compound  space group  system  functional  remark  result  experiment
GeSeSn2Te2  P-3m1, No. 164  -  PET-OMAD-S (machine-learned potential)  -  elastic modulus C44 44.47 GPa; Hill-averaged Poisson ratio 0.280; longitudinal sound velocity v_l (polycrystalline) 3.512 km s⁻¹; v_t (polycrystal) 1.940 km s⁻¹; Debye temperature from elastic wave velocities 213.0 K  -
O3SnZn  R3m, No. 160  -  vdW-DF-C09  -  volume per atom 12.1 Å^3/atom  -
NiRu  P4/mmm  -  r2SCAN  -  frequency of the lowest Γ-point optical mode (negative values denote imaginary frequencies) 183.5 cm^-1  -
Ga3InSe4  P3m1, No. 156  uniaxial [11-20] strain of +1.5%  PBE+D3(BJ)  -  calculated direct gap E_g,dir 0.433 eV  -
rock-salt ZnO  Fm-3m  +0.8% biaxial strain in the (001) plane  RPBE  -  m_h* (harmonic average over directions) 0.795 m_0  unstrained ZnO (wurtzite, P63mc): hole mass 0.59 m_e
Ca2BiNbO6  P4/mmm  -  MACE-MPA-0 (machine-learned potential)  -  volume per atom 15.2 Å^3/atom  -
PdNi3GeSi3  Pm  -1.5% biaxial strain in the (100) plane  PBEsol  -  volume per atom 12.7 Å^3/atom  -
AsMg2RbSe  I-4m2, No. 119  -  PBEsol  doubtful  cell length c 14.60 Å  -
Cu6Zn  R-3m  -  PBEsol  -  D(E) averaged from about 0.2 eV below to about 0.2 eV above E_F 0.281 states/eV per atom  -
AgBF4  Cmcm, No. 63  with the lattice vectors of NaBF4  r2SCAN  -  electron band mass 0.61 m_0  -
Cu3GaN  Pm-3m, No. 221  at 2.5 gigapascals  PBE  -  D(E) averaged from about 0.2 eV below to about 0.2 eV above E_F 0.376 states/eV per atom  -
Y4Hf3MnO14  R-3m  -  PBE+U  -  formation energy from the elements -3.74 eV atom⁻¹  -
CoFePd  Pmm2, No. 25  -  EAM (force field)  -  polycrystalline shear modulus in the Voigt-Reuss-Hill approximation 50.39 GPa; isotropic Young's modulus in the Voigt–Reuss–Hill (VRH) scheme 137.6 GPa  -
ScYN2  C2/m  -  LAK  doubtful: it includes the strain energy of another functional's geometry  formation energy from the elements -1.90 eV atom⁻¹  -
S2SeSn3Te3  -  two-dimensional structure  HSE06  -  calculated direct gap E_g,dir 1.201 eV  -
Al3InO6  R3, No. 146  -  PBEsol  -  Debye temperature from elastic wave velocities 747.7 K  -